ZrVNi in Amm2
functional: r²SCAN+rVV10
N(E) within ~0.4 eV of EF: 1.095 states/eV per atom

Cu4InSb in F-43m
functional: DFT-r2SCAN
computed E_gap (HOMO-LUMO): 0.000 eV